Crystal  Space group  System  Method  Remark  Result
orthorhombic ZnSr2As2  Cmc2_1  holes  HSE06 + SOC  -  highest power factor over relaxation time (with a coefficient of at least 100 microvolt per K, 300 K) 3.8 ×10¹⁰ W/(m K² s)
tetragonal Ga4Sb3As  I-42m  electrons  r2SCAN + SOC  The undoped crystal's own electrons and holes change the coefficient by 10 μV/K or more up to 10¹⁸ per cm³ at 600 K and up to 10¹⁹ at 900 K, and the second set's often at heavier doping and lower temperature too. Those values hang on the gap, and on giving electrons and holes the same relaxation time. r2SCAN usually makes a gap too narrow. HSE06 gives these bands a gap of 0.73 eV  highest power factor over relaxation time (with a coefficient of at least 100 microvolt per K, 300 K) 3.9 ×10¹⁰ W/(m K² s); highest power factor over relaxation time (with a coefficient of at least 100 microvolt per K, 600 K) 17 ×10¹⁰ W/(m K² s); highest power factor over relaxation time (with a coefficient of at least 100 microvolt per K, 900 K) 49 ×10¹⁰ W/(m K² s)
SrSnV2O8  C2/c  electrons  r2SCAN + SOC  -  highest power factor over relaxation time (300 K) 15 ×10¹⁰ W/(m K² s); highest power factor over relaxation time (600 K) 22 ×10¹⁰ W/(m K² s); highest power factor over relaxation time (900 K) 23 ×10¹⁰ W/(m K² s)
orthorhombic MgCu2SiS4  Pmn2_1  electrons  r2SCAN + SOC  -  highest power factor over relaxation time (with a coefficient of at least 100 microvolt per K, 300 K) 15 ×10¹⁰ W/(m K² s)
Li2ZnCl4  Fd-3m  electrons  HSE06 + SOC  -  highest power factor over relaxation time (with a coefficient of at least 100 microvolt per K, 300 K) 2.7 ×10¹⁰ W/(m K² s); highest power factor over relaxation time (with a coefficient of at least 100 microvolt per K, 600 K) 12 ×10¹⁰ W/(m K² s)
SrSc2S4  Pnma  electrons  r2SCAN + SOC  -  highest power factor over relaxation time (300 K) 4.3 ×10¹⁰ W/(m K² s); highest power factor over relaxation time (600 K) 12 ×10¹⁰ W/(m K² s); highest power factor over relaxation time (900 K) 22 ×10¹⁰ W/(m K² s)
β-SnSe  Cmcm  holes  r2SCAN + SOC  The undoped crystal's own electrons and holes change the coefficient by 10 μV/K or more up to 10¹⁸ per cm³ at 600 K and up to 10¹⁹ at 900 K, and the second set's often at heavier doping and lower temperature too. Those values hang on the gap, and on giving electrons and holes the same relaxation time. r2SCAN usually makes a gap too narrow. HSE06 gives these bands a gap of 0.45 eV  highest power factor over relaxation time (300 K) 16 ×10¹⁰ W/(m K² s); highest power factor over relaxation time (600 K) 45 ×10¹⁰ W/(m K² s); highest power factor over relaxation time (900 K) 74 ×10¹⁰ W/(m K² s)
Al2SbP  P-4m2  electrons  HSE06 + SOC  -  highest power factor over relaxation time (with a coefficient of at least 100 microvolt per K, 900 K) 24 ×10¹⁰ W/(m K² s)
monoclinic Sb2OTe2  C2/m  holes  r2SCAN + SOC  The undoped crystal's own electrons and holes change the coefficient by 10 μV/K or more up to 10¹⁹ per cm³ at 300 K, up to 10²⁰ at 600 K and up to 10²⁰ at 900 K, and the second set's often at heavier doping and lower temperature too. Those values, of which some even have their sign reversed, hang on the gap, and on giving electrons and holes the same relaxation time. r2SCAN usually makes a gap too narrow. HSE06 gives these bands a gap of 0.35 eV  highest power factor over relaxation time (300 K) 18 ×10¹⁰ W/(m K² s); highest power factor over relaxation time (600 K) 29 ×10¹⁰ W/(m K² s); highest power factor over relaxation time (900 K) 29 ×10¹⁰ W/(m K² s)
monoclinic Ga5AgTe8  C2  electrons  r2SCAN + SOC  The undoped crystal's own electrons and holes change the coefficient by 10 μV/K or more up to 10¹⁹ per cm³ at 600 K and up to 10¹⁹ at 900 K, and the second set's often at heavier doping and lower temperature too. Those values hang on the gap, and on giving electrons and holes the same relaxation time. r2SCAN usually makes a gap too narrow. HSE06 gives these bands a gap of 0.56 eV  highest power factor over relaxation time (300 K) 2.9 ×10¹⁰ W/(m K² s); highest power factor over relaxation time (600 K) 9.8 ×10¹⁰ W/(m K² s); highest power factor over relaxation time (900 K) 18 ×10¹⁰ W/(m K² s)
orthorhombic TaO2F  Imma  holes  HSE06 + SOC  -  highest power factor over relaxation time (300 K) 26 ×10¹⁰ W/(m K² s); highest power factor over relaxation time (600 K) 48 ×10¹⁰ W/(m K² s); highest power factor over relaxation time (900 K) 64 ×10¹⁰ W/(m K² s)
monoclinic CaO2  C2/c  electrons  r2SCAN + SOC  -  highest power factor over relaxation time (300 K) 17 ×10¹⁰ W/(m K² s); highest power factor over relaxation time (600 K) 38 ×10¹⁰ W/(m K² s); highest power factor over relaxation time (900 K) 55 ×10¹⁰ W/(m K² s)
cubic antiperovskite SnBa3O  -  electrons  r2SCAN + SOC  The undoped crystal's own electrons and holes change the coefficient by 10 μV/K or more up to 10¹⁹ per cm³ at 300 K, up to 10²⁰ at 600 K and up to 10²⁰ at 900 K, and the second set's often at heavier doping and lower temperature too. Those values, of which some even have their sign reversed, hang on the overlap, and on giving electrons and holes the same relaxation time. r2SCAN can close a real gap. HSE06 gives these bands a gap of 0.04 eV  highest power factor over relaxation time (with a coefficient of at least 100 microvolt per K, 300 K) 4.6 ×10¹⁰ W/(m K² s); highest power factor over relaxation time (with a coefficient of at least 100 microvolt per K, 600 K) 15 ×10¹⁰ W/(m K² s)
monoclinic In2Se5  Cc  electrons  HSE06 + SOC  -  highest power factor over relaxation time (300 K) 4.0 ×10¹⁰ W/(m K² s); highest power factor over relaxation time (600 K) 11 ×10¹⁰ W/(m K² s); highest power factor over relaxation time (900 K) 18 ×10¹⁰ W/(m K² s)
orthorhombic InBaAsO  Pmc2_1  holes  r2SCAN + SOC  The undoped crystal's own electrons and holes change the coefficient by 10 μV/K or more up to 10¹⁸ per cm³ at 600 K and up to 10¹⁹ at 900 K, and the second set's often at heavier doping and lower temperature too. Those values hang on the gap, and on giving electrons and holes the same relaxation time. r2SCAN usually makes a gap too narrow. HSE06 gives these bands a gap of 1.08 eV  highest power factor over relaxation time (300 K) 9.4 ×10¹⁰ W/(m K² s); highest power factor over relaxation time (600 K) 22 ×10¹⁰ W/(m K² s); highest power factor over relaxation time (900 K) 35 ×10¹⁰ W/(m K² s)
tetragonal Pt2BaS3  P4_12_12  holes  r2SCAN + SOC  The undoped crystal's own electrons and holes change the coefficient by 10 μV/K or more up to 10¹⁸ per cm³ at 900 K, and the second set's often at heavier doping and lower temperature too. Those values hang on the gap, and on giving electrons and holes the same relaxation time. r2SCAN usually makes a gap too narrow. HSE06 gives these bands a gap of 2.06 eV  highest power factor over relaxation time (with a coefficient of at least 100 microvolt per K, 300 K) 4.8 ×10¹⁰ W/(m K² s)